First-principles data

Formula & Symmetry & Method & Result \\
\hline
Bi3Sr3Ba4KTe3 & R3 & r2SCAN+rVV10 & net magnetization 0.00 μB per atom \\
Al3BN4 & Pmn21 & a fit to the RPA's screening (on r2SCAN's bands) & screening wave vector 1.44 Å⁻¹ \\